Calculated properties

r²SCAN + SOC gives holes in Ti3SnO7 (space group P21/m) a Seebeck coefficient S at T = 300 K and doping concentration 1e+18 cm⁻³ of 691 μV K⁻¹, a Seebeck coefficient S at T = 300 K and doping concentration 1e+19 cm⁻³ of 493 μV K⁻¹, a Seebeck coefficient S at T = 300 K and doping concentration 1e+20 cm⁻³ of 296 μV K⁻¹ and a Seebeck coefficient S at T = 300 K and doping concentration 1e+21 cm⁻³ of 110 μV K⁻¹.
r²SCAN + SOC gives p-type carriers in Sb8Te9 (space group R-3m) (remark: The undoped crystal's own electrons and holes change the coefficient by 10 μV/K or more up to 10¹⁹ per cm³ at 300 K, up to 10²⁰ at 600 K and up to 10²⁰ at 900 K, and the second set's often at heavier doping and lower temperature too. Those values, of which some even have their sign reversed, hang on the overlap, and on giving electrons and holes the same relaxation time. r2SCAN can close a real gap. HSE06 gives these bands no gap) a Seebeck coefficient S at T = 300 K and doping concentration 1e+18 cm⁻³ of 64 μV K⁻¹, a Seebeck coefficient S at T = 300 K and doping concentration 1e+19 cm⁻³ of 77 μV K⁻¹, a Seebeck coefficient S at T = 300 K and doping concentration 1e+20 cm⁻³ of 55 μV K⁻¹ and a Seebeck coefficient S at T = 300 K and doping concentration 1e+21 cm⁻³ of 38 μV K⁻¹.
HSE06 + SOC gives p-type carriers in Na2P2S6 (space group P21/m) a Seebeck coefficient S at T = 300 K and doping concentration 1e+18 cm⁻³ of 691 μV K⁻¹, a Seebeck coefficient S at T = 300 K and doping concentration 1e+19 cm⁻³ of 493 μV K⁻¹, a Seebeck coefficient S at T = 300 K and doping concentration 1e+20 cm⁻³ of 298 μV K⁻¹ and a Seebeck coefficient S at T = 300 K and doping concentration 1e+21 cm⁻³ of 118 μV K⁻¹.
HSE06 + SOC gives p-type carriers in AgLaS2SeSr (space group Cmcm) a Seebeck coefficient S at T = 300 K and doping concentration 1e+18 cm⁻³ of 528 μV K⁻¹, a Seebeck coefficient S at T = 300 K and doping concentration 1e+19 cm⁻³ of 334 μV K⁻¹, a Seebeck coefficient S at T = 300 K and doping concentration 1e+20 cm⁻³ of 168 μV K⁻¹ and a Seebeck coefficient S at T = 300 K and doping concentration 1e+21 cm⁻³ of 59 μV K⁻¹.